Computed values

Crystal & Case & Method & Remark & Core-electron binding energy shift ΔCEBE of In 3d from the In mean in the defect-free film [eV] \\
\hline
amorphous In-Ga-Zn oxide (In:Ga:Zn = 1:3:2) & In atom (neighbours O at 2.03, 2.07, 2.19, 2.22 and 2.27 Å; nearest metal Ga at 3.05 Å; 2.29 Å from the defect) at an O vacancy (charge +2; the missing O was bonded to 2 In, 1 Ga and 1 Zn; nearest metals Zn at 2.2 Å, In at 2.3 Å, In at 2.3 Å, Ga at 2.9 Å and Ga at 3.2 Å) & HSE06 ΔSCF on r2SCAN geometries & not checked against measurements; a learned potential made the glass; without the cell's charged background, about 0.2 eV higher per unit of positive charge & 0.36 \\
amorphous indium zinc oxide with an atomic In:Zn ratio of 1:1 & In atom (neighbours O at 2.13, 2.19, 2.20, 2.23 and 2.26 Å; H at 1.95 Å; nearest metal Zn at 3.07 Å; 1.95 Å from the defect) at an O vacancy holding one H (charge -1; as H on metal; the missing O was bonded to 3 In; nearest metals In at 2.1 Å, In at 2.2 Å, In at 2.3 Å, Zn at 3.1 Å and Zn at 3.2 Å) & LAK ΔSCF on r2SCAN geometries & not checked against measurements; a learned potential made the glass; it may ionize in a larger cell; metals trap two of the electrons, and in HSE06 such forms are almost never as stable as charge +1; without the cell's charged background, about 0.2 eV higher per unit of positive charge & -0.07 \\
amorphous indium gallium oxide with an atomic In:Ga ratio of 2:1 & In atom (neighbours O at 2.13, 2.13, 2.16, 2.19, 2.25 and 2.29 Å; nearest metal Ga at 3.08 Å), no defects, quench #6 & r2SCAN ΔSCF & not checked against measurements; a learned potential made the glass & -0.28 \\
amorphous mixed oxide of indium, gallium and zinc in the atomic proportions 2:1:2 & In atom (neighbours O at 2.06, 2.08, 2.10, 2.15 and 2.26 Å; nearest metal Zn at 3.05 Å; 2.67 Å from the defect) at interstitial H (charge +1; as a hydroxyl; nearest metals Zn at 2.5 Å, In at 2.6 Å, In at 2.7 Å, Zn at 2.9 Å and In at 3.1 Å) & LAK ΔSCF on r2SCAN geometries & not checked against measurements; a learned potential made the glass; without the cell's charged background, about 0.2 eV higher per unit of positive charge & 0.13 \\
reduced-density amorphous InGaZnO$_{4}$ (ρ = 5.24 g cm⁻³) & In atom (with a share of the trapped electrons; neighbours O at 2.10, 2.19, 2.34 and 2.63 Å; nearest metal Zn at 2.86 Å; 2.0 Å from the defect) at an O vacancy with one H 3.1 Å away (charge -1; as H on metal; the missing O was bonded to 1 In, 2 Ga and 1 Zn; the metals nearest to the vacant site are Zn at 1.6 Å, In at 2.0 Å, Ga at 2.3 Å, In at 3.2 Å and Ga at 3.4 Å) & LAK ΔSCF on r2SCAN geometries & not checked against measurements; a learned potential made the glass; it may ionize in a larger cell; metals trap two of the electrons, and in HSE06 such forms are almost never as stable as charge +1; without the cell's charged background, about 0.2 eV higher per unit of positive charge & -0.89 \\
amorphous indium zinc oxide with an atomic In:Zn ratio of 1:2 & In atom (with a share of the trapped electrons; neighbours O at 2.08, 2.19 and 2.26 Å; nearest metal Zn at 2.62 Å; 3.16 Å from the defect) at interstitial H (charge -1; as a hydroxyl; nearest metals Zn at 2.4 Å, Zn at 2.5 Å, Zn at 2.5 Å, Zn at 2.5 Å and In at 3.1 Å) & r2SCAN ΔSCF & not checked against measurements; a learned potential made the glass; it may ionize in a larger cell; metals trap two of the electrons, and in HSE06 such forms are almost never as stable as charge +1; includes a lasting rearrangement of the glass; without the cell's charged background, about 0.2 eV higher per unit of positive charge & -0.49 \\